compound  space group  case  theory  remark  formation enthalpy [eV]
PtY8Se3S4  R-3m, no. 166  neutral selenium on the sulfur site (SeS) (site 1 of 2), vs. pure elements, 64 atoms/cell  r2SCAN+SOC  doubtful: it includes the strain energy of another functional's geometry  0.3
Ga2Cu2ScCa  P-3m1, no. 164  neutral calcium vacancy defect (VCa), vs. pure elements, 36 atoms/cell  HSE06  doubtful: it includes the strain energy of another functional's geometry  3.4
Y2ZrPd9  P4/mmm  neutral H interstitial, 24-atom cell, from the pure elements  PET-OMAD-S (machine-learned potential)  -  -0.4
Rb3CoH6  Fm-3m  neutral Rb interstitial, 40-atom cell, from the pure elements  LDA  doubtful: it includes the strain energy of another functional's geometry  3.5
BaPdCuSb2  P4/nmm  neutral Cu-on-Sb antisite (5-fold site), 30-atom cell, from the pure elements  r2SCAN+SOC  doubtful: it includes the strain energy of another functional's geometry  2.4
ZnAu2PtBa6  R3, no. 146  neutral gold vacancy defect (VAu) (next to 1 Zn), vs. pure elements, 30 atoms/cell  PBEsol  -  1.4
Al6CuAgNi2  P3m1, no. 156  neutral aluminum vacancy defect (VAl) (next to 1 Ag, 6 Al and 4 Ni), vs. pure elements, 40 atoms/cell  PBEsol  -  2.1
Pd3MgSr2Ge4  P-4m2, no. 115  neutral germanium vacancy defect (VGe) (site 1 of 3), vs. pure elements, 30 atoms/cell  PBEsol  -  1.3
HfPt4Se10  P-3m1  neutral Pt interstitial, 45-atom cell, from the pure elements  LDA  doubtful: it includes the strain energy of another functional's geometry  0.5
In2AgTe3I  P1, no. 1  neutral tellurium vacancy defect (VTe) (next to 3 In), vs. pure elements, 28 atoms/cell  PBEsol  -  1.9
Ni2PdSi2  P4/mbm, no. 127  neutral silicon vacancy defect (VSi), vs. pure elements, 30 atoms/cell  PET-OMat-S (machine-learned potential)  -  1.1
AlNi6Mo  P4/mmm, no. 123  neutral molybdenum vacancy defect (VMo), vs. pure elements, 32 atoms/cell  r2SCAN+SOC  -  0.9
AlWN2  P3m1, no. 156  neutral interstitial nitrogen (N_i), vs. pure elements, 32 atoms/cell  PET-OMat-S (machine-learned potential)  -  0.6
Mo2V  I4/mmm, no. 139  neutral carbon in an interstitial position (C_i), 27-site supercell, μ_Mo at the Mo-rich limit  HSE06  doubtful: it includes the strain energy of another functional's geometry  -0.1
Au4Ta  C2/m, no. 12  neutral gold vacancy defect (VAu) (site 2 of 2), 30-site supercell, μ_Au at the Au-rich limit  r²SCAN  -  0.6
InAg2Au3  P-6m2, no. 187  neutral indium vacancy defect (VIn), vs. pure elements, 24 atoms/cell  r2SCAN+SOC  doubtful  -0.2
AuNb2Ta3  P4/mmm, no. 123  neutral tantalum vacancy defect (VTa) (next to 4 Au, 4 Nb and 6 Ta), vs. pure elements, 24 atoms/cell  r²SCAN  -  2.0
In4Ag5Au3  P3m1, no. 156  neutral indium on the silver site (InAg) (next to 12 Ag), vs. pure elements, 48 atoms/cell  WC  doubtful: it includes the strain energy of another functional's geometry  -0.5
Al3AgAu4Ca2  P-4m2, no. 115  neutral oxygen in an interstitial position (O_i), vs. pure elements, 30 atoms/cell  PBEsol  -  -3.3
Hg2Cd3Se2Te3  Cm, no. 8  neutral cadmium vacancy defect (VCd) (next to 1 Se and 3 Te), vs. pure elements, 30 atoms/cell  TPSS  doubtful: it includes the strain energy of another functional's geometry  2.2
Mo2NbTaC2  P3m1, no. 156  neutral carbon vacancy defect (VC) (next to 3 Mo and 3 Ta), vs. pure elements, 24 atoms/cell  r²SCAN  -  2.6
V2TiN  P4/nmm, no. 129  neutral vanadium on the titanium site, vs. pure elements, 32 atoms/cell  PET-OMat-S (machine-learned potential)  -  1.2
La4Te7  Cmm2, no. 35  neutral lanthanum vacancy defect (VLa), 33-site supercell, μ_La at the La-rich limit  r²SCAN  -  5.2
CuRhIrSi  F-43m, no. 216  neutral copper vacancy defect (VCu), vs. pure elements, 32 atoms/cell  r²SCAN  -  -0.1
HfIr6Si4  P-6m2  neutral Hf-on-Ir antisite (11-fold site), 33-atom cell, from the pure elements  optPBE-vdW  doubtful: it includes the strain energy of another functional's geometry  0.4
Ti3TaC4  Pm-3m, no. 221  neutral interstitial carbon (C_i), vs. pure elements, 32 atoms/cell  LAK  doubtful: it includes the strain energy of another functional's geometry  4.7
In7N6As  P1, no. 1  neutral indium vacancy defect (VIn) (site 5 of 7), vs. pure elements, 28 atoms/cell  r²SCAN  -  3.2
Nb2Ta6CN3  P2/m, no. 10  neutral tantalum vacancy defect (VTa) (site 3 of 3), vs. pure elements, 24 atoms/cell  PBEsol  -  3.0
Cd2MgSeTe2  P3m1, no. 156  neutral tellurium vacancy defect (VTe) (site 1 of 4), vs. pure elements, 36 atoms/cell  MACE-MPA-0 (machine-learned potential)  -  3.2
GaNiV  I4mm, no. 107  neutral nickel on the vanadium site (Ni_V), vs. pure elements, 27 atoms/cell  r²SCAN  -  0.6
Y6ZnGeN8  P-42m  neutral N vacancy (next to 1 Ge), 32-atom cell, from the pure elements  r²SCAN  -  2.6
LaTa3O9  Pnma  neutral La interstitial, 52-atom cell, from the pure elements  SevenNet-l3i5 (machine-learned potential)  -  -0.3